Simulation summary

According to rev-vdW-DF2, Al(C2H5)2(acac) adsorbed on Al-terminated RuAl(100) (acac: acetylacetonate) (remark: this method missed its lab check on binding energies) has a ΔG_ads (harmonic approximation, 200 °C, 10 Pa) of -1.11 eV, a ΔG_ads (harmonic approximation, 300 °C, 10 Pa) of -0.76 eV and a ΔG_ads (harmonic approximation, 400 °C, 10 Pa) of -0.42 eV.